First-principles data

H2O (water) (C2221) by r2SCAN+rVV10 → shortest H–O bond length 0.99 Å
RbK3Pd2As2 (Pm) by r2SCAN+rVV10 → shortest Pd–As bond length 2.43 Å, shortest K–As bond length 3.33 Å, K–K nearest-neighbor distance 3.39 Å, shortest Rb–As bond length 3.40 Å